film of RuO₂(101) on MgB₉N(101̄1) by r2SCAN+rVV10 => shortest interatomic distance across the interface 1.42 Å, interface dipole 0.244 eV
film of Ag(111) on Mo₃Te₄(101̄1), fit 4 by r2SCAN+rVV10 => work of separation W_sep 1.18 J m⁻², shortest interatomic distance across the interface 2.68 Å, work function difference (Ag minus Mo₃Te₄) -0.652 eV
film of Mo(110) on MgF₂(100), fit 2 by r2SCAN+rVV10 (remark: this method failed a lab check: work of separation) => work of separation W_sep 0.668 J m⁻²
Ni₄Ta₅P₄ (I4/m, tetragonal) by r2SCAN meta-GGA => theoretical density 12.25 g/cm^3, energy relative to the most stable decomposition products -49 meV per atom, cohesive energy (E_coh) 6.38 eV/atom, DOS at the Fermi level 0.35 per eV per atom
monolayer Bi2Se3 on TiS2 by r2SCAN+rVV10 => energy per unit area to separate the interface into unrelaxed slabs 0.250 J m⁻², equilibrium interlayer distance deq 3.25 Å, WF of the contact 6.00 eV, vacuum level change (sheet-covered minus bare surface) -0.213 eV
P-4m2 InGaP2(100) [zincblende (110)] on P63/mmc WSe2(0001), fit 2 by r2SCAN+rVV10 => work of separation W_sep 0.287 J m⁻², shortest interatomic distance across the interface 3.37 Å, interface dipole 0.155 eV
film of In(110) on La₂O₂Te(103) by r2SCAN+rVV10 => shortest interatomic distance across the interface 2.30 Å, interface dipole 0.861 eV
ZnSiN₂(010)/AlP(110) by r2SCAN+rVV10 with HSE06 band edges => valence band step from AlP to ZnSiN₂ -1.24 eV, conduction band step from AlP to ZnSiN₂ 1.38 eV